Relaxed structures from a DFT study of Ge on Al's site next to La on Al's site in Al2O3 (R-3c)

They can include metastable forms and reference structures, such as a clean host or a free molecule. Learned potentials proposed many of the starting structures, and made any amorphous part.

A periodic cell (Al74GeLaO114, charge -1), relaxed in r2SCAN:
190
Lattice="4.7594 10.9914 -4.332 7.1392 -9.6175 -4.332 -11.8986 -1.3739 -4.332" pbc="T T T"
O -0.728 -1.476 -11.911
O 1.644 0.12 -11.931
O -0.913 1.379 -11.933
Al 0.001 0.008 -11.068
Al 0.014 -2.735 -10.583
Al -2.363 1.382 -10.58
Al 2.368 1.377 -10.596
O 3.107 -2.859 -9.754
O -4.016 -1.257 -9.761
O 0.734 -1.265 -9.758
O 5.478 -1.247 -9.756
O -1.46 -0.019 -9.776
O 3.303 0.003 -9.771
O -4.012 1.266 -9.751
O 0.721 1.257 -9.762
O 5.487 1.263 -9.759
O 3.132 2.856 -9.786
O 0.928 4.105 -9.751
O -1.664 5.399 -9.765
O -1.648 -5.371 -9.73
O -3.833 -4.098 -9.719
O 0.899 -4.113 -9.735
O -1.637 -2.848 -9.741
O -1.643 2.868 -9.748
O -3.832 4.116 -9.746
Al -4.767 -5.477 -8.892
Al -0.01 -5.501 -8.902
Al -2.375 -1.371 -8.909
Al 2.388 -1.375 -8.919
Al 7.13 -1.297 -8.907
Al -4.748 2.742 -8.905
Al 4.761 2.743 -8.915
Al -2.381 6.871 -8.909
Al 0.005 2.739 -8.813
Al -4.758 -8.229 -8.413
Al -2.378 -4.132 -8.412
Al 2.332 -4.113 -8.419
Al -4.761 -0.007 -8.425
Al 0.007 -0.004 -8.424
Al 4.756 -0.008 -8.434
Al 9.53 0.018 -8.42
Al -2.364 4.13 -8.424
Al 2.387 4.099 -8.429
Al -4.772 8.244 -8.412
O -0.81 1.437 -7.653
O 1.538 2.68 -7.66
O -0.934 -9.62 -7.604
O -3.109 -8.357 -7.605
O -5.494 -6.763 -7.575
O -0.739 -6.769 -7.596
O -3.304 -5.5 -7.574
O 1.44 -5.504 -7.579
O -5.492 -4.254 -7.582
O -0.733 -4.247 -7.577
O 3.996 -4.22 -7.574
O -3.086 -2.651 -7.575
O 1.642 -2.655 -7.579
O 6.412 -2.604 -7.576
O -5.589 -1.445 -7.605
O -0.915 -1.383 -7.579
O 3.856 -1.409 -7.62
O 8.602 -1.322 -7.563
O 1.695 -0.163 -7.645
O -3.119 -0.136 -7.594
O 6.409 -0.094 -7.589
O -5.466 1.502 -7.588
O 4.066 1.483 -7.607
O 8.8 1.501 -7.59
O 6.228 2.75 -7.585
O -3.321 2.756 -7.601
O -5.485 4.019 -7.572
O 4.053 4.025 -7.611
O 8.8 4.014 -7.584
O -0.722 4.098 -7.636
O -7.844 5.629 -7.568
O -3.112 5.611 -7.579
O 1.667 5.631 -7.614
O -5.671 6.871 -7.56
O -0.938 6.897 -7.596
O -3.117 8.139 -7.593
Al -2.432 1.354 -6.788
Al 0.013 5.562 -6.786
Al -7.133 -6.875 -6.73
Al -2.386 -6.879 -6.739
Al 2.349 -6.869 -6.718
Al -4.732 -2.786 -6.745
Al -0.006 -2.775 -6.736
Al 4.764 -2.741 -6.738
Al 9.546 -2.672 -6.713
Al 2.449 1.305 -6.747
Al -7.107 1.392 -6.73
Al 7.152 1.385 -6.741
Al -4.76 5.501 -6.733
Al 4.766 5.493 -6.737
Al -2.39 9.624 -6.748
Al 2.368 -9.595 -6.256
Al -0.012 -5.516 -6.256
Al 4.723 -5.496 -6.25
Al -7.099 -1.385 -6.26
Al -2.382 -1.387 -6.26
Al 2.382 -1.39 -6.26
Al 7.155 -1.368 -6.255
Al -4.757 2.743 -6.25
Al -9.565 2.815 -6.271
Al 4.761 2.756 -6.269
Al 7.146 6.838 -6.253
Al -2.38 6.877 -6.26
Al -4.761 -5.523 -6.245
Al 2.373 6.889 -6.248
La 0.055 2.719 -5.656
O -8.796 -1.489 -5.451
O 3.288 0.025 -5.511
O 1.063 0.846 -5.531
O -8.625 1.378 -5.478
O 3.079 2.728 -5.521
O 3.106 -8.128 -5.403
O 0.921 -6.879 -5.419
O 5.676 -6.862 -5.431
O -1.653 -5.618 -5.426
O 3.096 -5.607 -5.397
O 7.843 -5.584 -5.383
O 0.722 -4.071 -5.402
O -8.788 -4.029 -5.411
O -4.037 -4.027 -5.421
O 5.489 -4.026 -5.431
O -6.212 -2.755 -5.417
O -1.472 -2.776 -5.426
O 3.305 -2.767 -5.413
O 0.723 -1.625 -5.413
O -4.027 -1.507 -5.407
O 5.522 -1.519 -5.415
O -6.424 0.1 -5.368
O -1.668 0.12 -5.424
O -3.947 1.294 -5.434
O 5.718 1.382 -5.435
O -6.419 2.635 -5.417
O -2.087 2.653 -5.396
O 5.5 4.233 -5.414
O -4.097 4.264 -5.401
O 0.956 4.663 -5.411
O -1.449 5.498 -5.424
O 3.371 5.561 -5.407
O 5.517 6.765 -5.398
O 0.705 6.931 -5.449
O 3.105 8.371 -5.404
O 0.925 9.668 -5.412
Al 4.759 -8.237 -4.571
Al -2.386 -4.138 -4.578
Al 2.374 -4.136 -4.565
Al -0.028 -0.182 -4.559
Al -9.519 0.001 -4.605
Al -4.794 -0.037 -4.566
Al 4.839 -0.022 -4.59
Al 2.483 4.21 -4.553
Al 4.754 8.234 -4.553
Al -2.478 4.197 -4.542
Al 2.384 -6.876 -4.08
Al -0.003 -2.81 -4.084
Al 4.755 -2.758 -4.091
Al -4.758 -2.746 -4.1
Al -7.143 1.367 -4.091
Al -2.481 1.377 -4.095
Al 4.797 5.523 -4.088
Al 0.062 5.61 -4.085
Ge 2.424 1.26 -3.852
O -0.713 1.314 -3.364
O 3.844 -4.135 -3.251
O -3.118 -2.858 -3.261
O -0.826 -1.324 -3.269
O 1.455 3.2 -3.305
O -0.951 4.138 -3.329
O 3.851 4.139 -3.256
O 1.658 -5.411 -3.233
O -0.923 -4.133 -3.241
O 1.651 -2.93 -3.233
O -5.493 -1.27 -3.247
O 4.037 -1.278 -3.245
O 1.295 -0.32 -3.2
O -3.327 0.003 -3.242
O 4.358 1.232 -3.234
O -5.507 1.264 -3.228
O -3.156 2.868 -3.193
O 1.69 5.545 -3.207
Al 2.393 -1.461 -2.379
Al -2.42 -1.381 -2.406
Al -0.038 2.788 -2.382
Al 0.004 -0.059 -1.907
O -1.644 -0.092 -1.104
O 0.73 1.486 -1.143
O 0.914 -1.408 -1.023
